First-principles data

At the r2SCAN+rVV10 level, C14H12N4PbS2 (space group Pc, monoclinic) shows an EFG Vzz (Pb) of -15.3 ×10²¹ V/m² and an EFG asymmetry parameter η at the Pb site of 0.76.
According to r2SCAN meta-GGA, FeNi2Au (space group Pmmm, orthorhombic) has an EFG Vzz (Fe) of -2.28 ×10²¹ V/m², an EFG asymmetry parameter η at the Fe site of 0.63, an EFG Vzz (Ni) of 1.76 ×10²¹ V/m², an EFG asymmetry parameter η at the Ni site of 0.38, a magnitude of the Ni quadrupole coupling constant of 6.88 MHz and a highest ν_NQR(Ni) of 3.52 MHz.